According to r2SCAN+SOC, the (10-10) surface of Ca2Pd (space group P-62m) (6.8 Å film) (remark: doubtful: it includes the strain energy of another functional's geometry) has a specific surface energy of 0.52 J/m².
At the r2SCAN+rVV10 level, triclinic CsSSe$_{2}$V(010) (space group P$\bar{1}$, No. 2) (d$_{slab}$ = 13.1 Å) (remark: doubtful: it includes the strain energy of another functional's geometry) shows a specific surface energy of 0.40 J/m².